Simulation summary

We ran HSE06 hybrid DFT on Sn2Te3 (space group R-3m) (lattice fixed to that of Pt2Te3) (remark: doubtful) and found that its D(E) averaged from about 0.2 eV below to about 0.2 eV above EF is 0.290 states/eV per atom.
We ran DFT (PBEsol) on Ag2Al3 (space group I4/mmm) (on the lattice of Cu2Al3) and found that its D(E) averaged from about 0.2 eV below to about 0.2 eV above EF is 0.357 states/eV per atom.
When CaAuGa6 (space group P4/mmm) (at 5 GPa) is calculated with DFT (PBEsol), the D(E) averaged from about 0.2 eV below to about 0.2 eV above EF is 0.227 states/eV per atom.
We ran EV93 on Co5Ir2 (space group R-3m) and found that its D(E) averaged from about 0.2 eV below to about 0.2 eV above EF is 1.176 states/eV per atom, its spin polarization near the Fermi level is -39.86 % and its maximum local spin moment is 1.802 μ_B.